Computed values

- N_O defect near the interface between amorphous HfO₂ and the amorphous In₃GaZn₂O₈ beneath it, 2.6 Å from interface 1 in a-In₃GaZn₂O₈, coordinated by 3 In and 1 Zn: HSE06 (remark: one site in one model; a metastable level; the glass itself may hold the carrier; includes a wider rearrangement of the stack; not converged with the cell's size; its depth differs with its charge; this method missed its lab check; includes rebonding) charge transition level above the a-In₃GaZn₂O₈ VBM for +3 → +4, at the fixed geometry of the initial charge state 0.61 eV, ionic relaxation energy in charge state +4 after a vertical transition from charge state +3 1.47 eV, mass-weighted distortion ΔQ (+4/+3) 7.1 amu^½ Å